First-principles data

1. Li12Bi3Sb in Imm2: r²SCAN energy of mixing from Li3Bi and Li3Sb in the P63/mmc structure 0.898 meV/atom